Computed values

We ran rev-vdW-DF2 on r2SCAN+rVV10 geometries on one O2 molecule on pristine freestanding 1L InSe (permeation TS) (remark: the gas bonds to the opening on its way, and may stay there; the molecule can also react with the sheet) and found that its net spin moment is 2 μB.
When the reactant complex of the gas-phase ligand exchange Rh(MeCp)(chd) + Al(CH3)3 → Rh(CH3)(chd) + Al(MeCp)(CH3)2 (singlet; chd: 1,3-cyclohexadiene) is calculated with r2SCAN-D4//ωB97X-D3(BJ) (remark: not checked against measurements), the enthalpy at 298 K relative to the separated reactants is -24.3 kJ/mol.
We ran optB88-vdW on rev-vdW-DF2 geometries on an ordered monolayer of the carboxylic acid C7H6O2 (R-COOH → RCOO* + ½ H2, R = phenyl) on clean RuAl(110) (coverage 3.99 molecules nm⁻², 2 per surface cell) (remark: this kind of calculation missed its lab check; r2SCAN+rVV10's magnetism here may be an artefact; such changes were mostly too negative; noisy by about 0.05 eV) and found that its change in work function on coating is -1.50 eV.
We ran HSE06 on r2SCAN geometries on Cr_Al at a c-type screw threading dislocation in AlN (P6_3mc) (pure screw, b = [0001] along its own line, minimum-energy core found, single defect in a cell 10.0 Å long along the line) (remark: not checked against measurements) and found that its transition level above the bulk valence band (0/-1, in the bulk) is 3.58 eV and its transition level above the bulk valence band (-1/-2, in the bulk) is 5.11 eV.